Simulation summary

[HSE] GaIn2AlRb4As4O2 (space group P1): calculated band gap Eg = 1.82 eV